{"compound": "bare Cu(111)", "system": "surface Cu atom (bonded to H and 9 Cu, and to Si of the adsorbate; 0.1 Å above the adsorbate-free surface's top heavy atom) beside intact adsorbed Si2H6, coverage 1.14 per nm²", "method": "r2SCAN+rVV10", "remark": "partly dissociated, with a bond stretched by over 18%; at best metastable, as a reacted form is lower", "d(Cu–H) [Å]": 1.81, "length of the shortest copper–copper bond [Å]": 2.47, "longest Cu-Cu bond distance [Å]": 2.66, "Cu(surface)-Si(adsorbate) bond distance [Å]": 2.42}